PET-OMat-S (machine-learned potential) run on orthorhombic AsB3P2 (space group No. 25), under 8 GPa pressure finished: atomic volume = 11.8 Å³/atom
r2SCAN run on tetragonal ordered SnS0.4Se0.2Te0.4 (space group No. 107) finished: atomic volume = 29.2 Å³/atom